amorphous SiO2 with 4.1 OH/nm², tetrakis(dimethylamido)zirconium adsorbed on a full inhibitor layer of (dimethylamino)trimethylsilane (bound by SiMe3(NMe2) + H* → SiC3H9* + C2H7N; 2.8 per nm²), less one molecule per cell,, 1.45 nm² of surface per supercell / rev-vdW-DF2//r²SCAN+rVV10 (remark: not checked against measurements; one patch of a glass that a learned potential made; the slab has a lower form) / E_ads of the molecule (negative = bound): -0.69 eV